Rb2YScS4 (space group No. 10) / mBEEF / calculated band gap 2.66 eV
IrPdO4 (space group Cmmm), +2.25% biaxial strain in the (001) plane, other dimensions held / GGA-PBEsol / calculated band gap 0.00 eV
γ-MoC (space group No. 187) / MS2 / calculated band gap 0.00 eV [measured: MoC (NaCl type, Fm-3m): band gap = 0 eV (a metal, no gap)]
ordered In0.25Ga0.75P0.5As0.5 (space group No. 160), +1.12% shear strain between [0001] and [1-100] / WC (remark: doubtful: the gap is so narrow that the bands may be crossed or inverted) / calculated band gap 0.11 eV
Pd3Se2 (space group No. 155), at 5 GPa / rSCAN / calculated band gap 0.00 eV
BeO (space group No. 176), at 4.5 GPa / DFT-LDA / calculated band gap 6.48 eV [measured: BeO (wurtzite, P63mc) at ambient pressure: band gap = 10.59 eV]
Hf2Ru6B (space group No. 225), on the lattice of Nb2Ru6B / r2SCAN+SOC / calculated band gap 0.00 eV
GdTaO4 (space group No. 13), +3% shear strain between [010] and [100] / HSE / calculated band gap 5.73 eV